{"formula": "Heusler HoPd2Sn", "xc": "r2SCAN", "remark": "metallic, and in good metals electrons carry most of the heat", "B/G": 4.58, "longitudinal wave velocity [km s⁻¹]": 3.81, "speed of sound (transverse waves) [km s⁻¹]": 1.57, "mean acoustic wave velocity [km s⁻¹]": 1.77, "θ_Debye [K]": 198, "minimum lattice thermal conductivity [W/mK]": 0.54}
{"formula": "LaMgN3", "sg": "P-1, triclinic", "xc": "r2SCAN", "remark": "metallic, and in good metals electrons carry most of the heat", "B/G": 1.47, "longitudinal wave velocity [km s⁻¹]": 5.72, "speed of sound (transverse waves) [km s⁻¹]": 3.41, "mean acoustic wave velocity [km s⁻¹]": 3.78, "θ_Debye [K]": 470, "minimum lattice thermal conductivity [W/mK]": 1.2}
{"formula": "ZnMnTe2", "sg": "R3m, rhombohedral", "xc": "r2SCAN+rVV10", "B/G": 2.73, "longitudinal wave velocity [km s⁻¹]": 3.62, "speed of sound (transverse waves) [km s⁻¹]": 1.80, "mean acoustic wave velocity [km s⁻¹]": 2.02, "θ_Debye [K]": 194, "minimum lattice thermal conductivity [W/mK]": 0.42}
{"formula": "VPt9In2", "sg": "P4/mmm", "xc": "r2SCAN", "remark": "metallic, and in good metals electrons carry most of the heat", "B/G": 2.91, "longitudinal wave velocity [km s⁻¹]": 4.32, "speed of sound (transverse waves) [km s⁻¹]": 2.10, "mean acoustic wave velocity [km s⁻¹]": 2.35, "θ_Debye [K]": 280, "minimum lattice thermal conductivity [W/mK]": 0.76}